Computed values

Crystal	Space group	System	experimental value	Method	Heat of formation [eV per atom]
S3 Se1 Ta1 W1	Pm	-	-	r²SCAN+rVV10	-0.98
Sb1 Ta1	P4/nmm	-	-	r²SCAN+rVV10	-0.12
CoPt$_{x}$Sn$_{1-x}$F$_{6}$ (x = 0.75)	R$\bar{3}$	chemically disordered alloy	-	r²SCAN+U	-2.06
AlAs$_{1-x}$N$_{x}$ (x = 0.031)	F$\bar{4}$3m	chemically disordered alloy	-	DFT (r2SCAN)	-0.63
(Bi$_{x}$Sb$_{1-x}$)$_{2}$S$_{3}$ (x = 0.104)	Pnma	chemically disordered alloy	-	r²SCAN+rVV10	-0.33
Ba3 Fe2 O9 Pt1	C2/m	-	-	DFT (r2SCAN)	-2.01
Cr1 F2	P2$_{1}$/c	-	formation enthalpy -778 kJ/mol, or -2.69 eV/atom (298 K)	r²SCAN+U	-2.69
Ge8Te7Se	R3m	-	-	r²SCAN+rVV10	-0.05